Simulation summary

Crystal  Space group  Functional  Result
Sr2IrCoSi2  P-4m2  PBEsol+DMFT  largest paramagnetic-state d-shell local moment at long times 0.086 Bohr magnetons; largest equal-time local magnetic moment of any d shell 1.350 Bohr magnetons; quasiparticle mass enhancement 1/Z 1.076
MgCrTeO6  P312  PBEsol+DMFT  largest paramagnetic-state d-shell local moment at long times 1.950 Bohr magnetons; largest equal-time local magnetic moment of any d shell 2.304 Bohr magnetons
TaRuIrAl  Pmmm  PBEsol+DMFT  largest paramagnetic-state d-shell local moment at long times 0.024 Bohr magnetons; largest equal-time local magnetic moment of any d shell 1.448 Bohr magnetons; quasiparticle mass enhancement 1/Z 1.042
LiSr2CuO4  P4/mmm  PBEsol+DMFT  largest paramagnetic-state d-shell local moment at long times 0.015 Bohr magnetons; largest equal-time local magnetic moment of any d shell 0.803 Bohr magnetons
CrTiSi2C4  P3m1  PBEsol+DMFT  largest paramagnetic-state d-shell local moment at long times 1.376 Bohr magnetons; largest equal-time local magnetic moment of any d shell 2.229 Bohr magnetons
VW2CN2  C2  PBEsol+DMFT  largest paramagnetic-state d-shell local moment at long times 0.156 Bohr magnetons; largest equal-time local magnetic moment of any d shell 1.702 Bohr magnetons; quasiparticle mass enhancement 1/Z 1.131
CoMn  Pm-3m  PBEsol+DMFT  largest paramagnetic-state d-shell local moment at long times 3.241 Bohr magnetons; largest equal-time local magnetic moment of any d shell 3.472 Bohr magnetons
IrRh  R-3m  PBEsol+DMFT  largest paramagnetic-state d-shell local moment at long times 0.107 Bohr magnetons; largest equal-time local magnetic moment of any d shell 1.287 Bohr magnetons; quasiparticle mass enhancement 1/Z 1.101